## amorphous InGaZnO4, Ir on the In site (Ir(In))
HSE results
remark: this method missed its lab check; a learned potential made the glass; often inside a band
standard deviation over sites of the vertical level above valence band (charge +1 to 0): 0.26 eV

## a-Ca10Mg10Si20O60 (at.%), Cr substituting for Mg
HSE results
remark: this method missed its lab check; a learned potential made the glass; HSE06 spreads holes too much in silica; only 3 of 6 sites gave a value; often inside a band
standard deviation over sites of the vertical level above valence band (charge +1 to +2): 0.26 eV